{"formula": "rhombohedral BiAlO3", "sg": "R3c", "xc": "r2SCAN+rVV10", "D_calc [g/cm³]": 8.59, "E_compound − E_competing phases [meV per atom]": 29, "cohesive energy (E_coh) [eV per atom]": 5.29, "experiment": "density 8.201 g/cm³ (perovskite, from unit-cell volume)"}
{"formula": "Ta5Ga3", "sg": "I4/mcm", "xc": "r2SCAN", "D_calc [g/cm³]": 13.94, "E_compound − E_competing phases [meV per atom]": 14, "cohesive energy (E_coh) [eV per atom]": 6.37, "total DOS at the Fermi energy [per eV per atom]": 0.54}
{"formula": "ZnBeO2", "sg": "Pna21", "xc": "r2SCAN", "D_calc [g/cm³]": 4.89, "E_compound − E_competing phases [meV per atom]": 27, "cohesive energy (E_coh) [eV per atom]": 4.99}
{"formula": "CaIrSn2", "sg": "Cmcm, no. 63", "xc": "r2SCAN", "D_calc [g/cm³]": 8.77, "E_compound − E_competing phases [meV per atom]": -47, "cohesive energy (E_coh) [eV per atom]": 4.56, "total DOS at the Fermi energy [per eV per atom]": 0.35}
{"formula": "ordered Zr0.5Ti0.5N", "sg": "R-3m, no. 166", "xc": "r2SCAN", "D_calc [g/cm³]": 6.43, "E_compound − E_competing phases [meV per atom]": 60, "cohesive energy (E_coh) [eV per atom]": 6.88, "total DOS at the Fermi energy [per eV per atom]": 0.39}
{"formula": "HfTi2Al5", "sg": "I4/mmm", "xc": "r2SCAN", "D_calc [g/cm³]": 5.17, "E_compound − E_competing phases [meV per atom]": 15, "cohesive energy (E_coh) [eV per atom]": 4.68, "total DOS at the Fermi energy [per eV per atom]": 0.53}
{"formula": "glaserite-type thallous molybdate", "xc": "r2SCAN", "D_calc [g/cm³]": 6.83, "E_compound − E_competing phases [meV per atom]": 9, "cohesive energy (E_coh) [eV per atom]": 4.69}
{"formula": "N6WZr3", "sg": "Cmc2_1, no. 36", "xc": "r2SCAN", "D_calc [g/cm³]": 7.20, "cohesive energy (E_coh) [eV per atom]": 6.80}
{"formula": "BLi2Pd3", "sg": "P4_332, no. 212", "xc": "r2SCAN", "D_calc [g/cm³]": 7.35, "E_compound − E_competing phases [meV per atom]": -62, "cohesive energy (E_coh) [eV per atom]": 4.05, "total DOS at the Fermi energy [per eV per atom]": 0.35}
{"formula": "AlRbS3", "sg": "Cc, no. 9", "xc": "r2SCAN", "D_calc [g/cm³]": 2.48, "E_compound − E_competing phases [meV per atom]": 50, "cohesive energy (E_coh) [eV per atom]": 3.82}
{"formula": "Ge2Se3", "sg": "R-3m, no. 166", "xc": "vdW-DF-cx", "D_calc [g/cm³]": 5.84, "E_compound − E_competing phases [meV per atom]": 2, "total DOS at the Fermi energy [per eV per atom]": 0.45}
{"formula": "GePd2", "sg": "I4/mmm, no. 139", "xc": "r2SCAN", "D_calc [g/cm³]": 9.61, "E_compound − E_competing phases [meV per atom]": 79, "cohesive energy (E_coh) [eV per atom]": 4.47, "total DOS at the Fermi energy [per eV per atom]": 0.29, "experiment": "GePd2 (Fe2P type, P-62m): density 10.69 g/cm³ (X-ray density)"}